Calculated properties

When cubic Rh₃S₄V [P4̄3m] (at a temperature of 300 K) is calculated with r2SCAN, the median mean free path of heat carriers is 23 nm, the median group velocity of heat-carrying phonons is 2.7 km s⁻¹ and the median τph (heat carriers) is 8.2 ps.
When holes in C16H12Ag2N8 [P-1] is calculated with HSE06 + spin-orbit coupling, the Seebeck coefficient at 600 K and a carrier concentration of 1e+18 cm⁻³ is 679 uV/K, the Seebeck coefficient at 600 K and a carrier concentration of 1e+19 cm⁻³ is 481 uV/K, the Seebeck coefficient at 600 K and a carrier concentration of 1e+20 cm⁻³ is 285 uV/K and the Seebeck coefficient at 600 K and a carrier concentration of 1e+21 cm⁻³ is 101 uV/K.
We ran r2SCAN+rVV10 and r2SCAN on trigonal BaCu₂GeSe₄ [P3₁21] (remark: signs depend on the cell's orientation) and found that its piezoelectric charge coefficient d11 is 0.7 pC/N and its piezoelectric charge coefficient d14 is -0.9 pC/N.
When orthorhombic ClMn₂O₄P [Pna2₁] is calculated with r2SCAN+U and HSE06, the frequency of the strongest IR mode is 1018 cm⁻¹, the intensity of the strongest IR band is 804 km/mol, the summed IR intensity ΣI_IR is 4486 km/mol and the maximum polar-mode LO frequency ωLO is 1104 cm⁻¹.